gas-phase abstraction Sc(Me-amd)3 + OH → Sc(CH3NC(CH2)NCH3)(Me-amd)2 + H2O, Me-amd: N,N'-dimethylacetamidinate | transition-state theory with Eckart tunneling on ωB97M-V//ωB97X-D3(BJ) (remark: not checked against measurements; overstated, as the saddle lies below the reactants) | log10 of the rate constant in cm³ molecule⁻¹ s⁻¹ (100 °C, high-pressure limit): -12.6 | log10 of the rate constant in cm³ molecule⁻¹ s⁻¹ (200 °C, high-pressure limit): -12.9 | log10 of the rate constant in cm³ molecule⁻¹ s⁻¹ (300 °C, high-pressure limit): -13.0 | log10 of the rate constant in cm³ molecule⁻¹ s⁻¹ (400 °C, high-pressure limit): -13.1
gas-phase conversion of SiHCl3 to SiHCl2SCH3 via protonolysis by CH3SH with release of HCl | transition-state theory with Eckart tunneling on PBE0-D3(BJ)//ωB97X-D3(BJ) (remark: the same calculation in ωB97M-V missed its lab check on rates) | log10 of the rate constant in cm³ molecule⁻¹ s⁻¹ (100 °C, high-pressure limit): -27.7 | log10 of the rate constant in cm³ molecule⁻¹ s⁻¹ (200 °C, high-pressure limit): -24.9 | log10 of the rate constant in cm³ molecule⁻¹ s⁻¹ (300 °C, high-pressure limit): -23.0 | log10 of the rate constant in cm³ molecule⁻¹ s⁻¹ (400 °C, high-pressure limit): -21.6
gas-phase protolysis Ru(acac)2(CO)2 + HCl → Ru(acac)Cl(CO)2 + Hacac, Hacac: acetylacetone (enol), acac: acetylacetonate | transition-state theory with Eckart tunneling on PW6B95-D3(BJ)//ωB97X-D3(BJ) (ωB97X-V for some structures) (remark: the same calculation in ωB97M-V missed its lab check on rates) | log10 of the rate constant in cm³ molecule⁻¹ s⁻¹ (100 °C, high-pressure limit): -23.4 | log10 of the rate constant in cm³ molecule⁻¹ s⁻¹ (200 °C, high-pressure limit): -21.2 | log10 of the rate constant in cm³ molecule⁻¹ s⁻¹ (300 °C, high-pressure limit): -19.8 | log10 of the rate constant in cm³ molecule⁻¹ s⁻¹ (400 °C, high-pressure limit): -18.8
the gas-phase ligand exchange Sc(N(CH3)2)3 + Si2H6 → ScH(N(CH3)2)2 + CH3N(CH3)SiH2SiH3 | transition-state theory with Eckart tunneling on r2SCAN-D4//ωB97X-D3(BJ) (remark: not checked against measurements; overstated, as the saddle lies below the reactants) | log10 of the rate constant in cm³ molecule⁻¹ s⁻¹ (100 °C, high-pressure limit): -17.3 | log10 of the rate constant in cm³ molecule⁻¹ s⁻¹ (200 °C, high-pressure limit): -15.2 | log10 of the rate constant in cm³ molecule⁻¹ s⁻¹ (300 °C, high-pressure limit): -14.0 | log10 of the rate constant in cm³ molecule⁻¹ s⁻¹ (400 °C, high-pressure limit): -13.3
gas-phase oxidative addition of HI to the rhodium complex Rh(hfac)(CO)2, yielding RhH(hfac)I(CO)2, hfac: hexafluoroacetylacetonate | transition-state theory with Eckart tunneling on PBE0-D3(BJ)//ωB97X-D3(BJ) (remark: the same calculation in ωB97M-V missed its lab check on rates; may be far slower at low pressure) | log10 of the rate constant in cm³ molecule⁻¹ s⁻¹ (100 °C, high-pressure limit): -18.7 | log10 of the rate constant in cm³ molecule⁻¹ s⁻¹ (200 °C, high-pressure limit): -17.7 | log10 of the rate constant in cm³ molecule⁻¹ s⁻¹ (300 °C, high-pressure limit): -17.0 | log10 of the rate constant in cm³ molecule⁻¹ s⁻¹ (400 °C, high-pressure limit): -16.5
homogeneous gas-phase silylation step TaBr5 + Si2Cl6 → Ta(SiCl3)Br4 + SiBrCl3 | transition-state theory with Eckart tunneling on PW6B95-D3(BJ)//ωB97X-D3(BJ) (remark: not checked against measurements) | log10 of the rate constant in cm³ molecule⁻¹ s⁻¹ (100 °C, high-pressure limit): -38.3 | log10 of the rate constant in cm³ molecule⁻¹ s⁻¹ (200 °C, high-pressure limit): -33.6 | log10 of the rate constant in cm³ molecule⁻¹ s⁻¹ (300 °C, high-pressure limit): -30.5 | log10 of the rate constant in cm³ molecule⁻¹ s⁻¹ (400 °C, high-pressure limit): -28.4
gas-phase ligand exchange MoO2(acac)2 + SiH3N(CH3)2 → MoO2(N(CH3)2)(acac) + SiH3OC(CH3)(CHC(CH3)(O)), acac: acetylacetonate | transition-state theory with Eckart tunneling on ωB97M-V//ωB97X-D3(BJ) (remark: not checked against measurements) | log10 of the rate constant in cm³ molecule⁻¹ s⁻¹ (100 °C, high-pressure limit): -27.3 | log10 of the rate constant in cm³ molecule⁻¹ s⁻¹ (200 °C, high-pressure limit): -25.2 | log10 of the rate constant in cm³ molecule⁻¹ s⁻¹ (300 °C, high-pressure limit): -23.8 | log10 of the rate constant in cm³ molecule⁻¹ s⁻¹ (400 °C, high-pressure limit): -22.8
gas-phase conversion of GeH3OCH3 to GeH2(OCH3)2 via protonolysis by CH3OH with release of H2 | transition-state theory with Eckart tunneling on r2SCAN-D4//ωB97X-D3(BJ) (remark: the same calculation in ωB97M-V missed its lab check on rates) | log10 of the rate constant in cm³ molecule⁻¹ s⁻¹ (100 °C, high-pressure limit): -31.5 | log10 of the rate constant in cm³ molecule⁻¹ s⁻¹ (200 °C, high-pressure limit): -28.0 | log10 of the rate constant in cm³ molecule⁻¹ s⁻¹ (300 °C, high-pressure limit): -25.6 | log10 of the rate constant in cm³ molecule⁻¹ s⁻¹ (400 °C, high-pressure limit): -23.9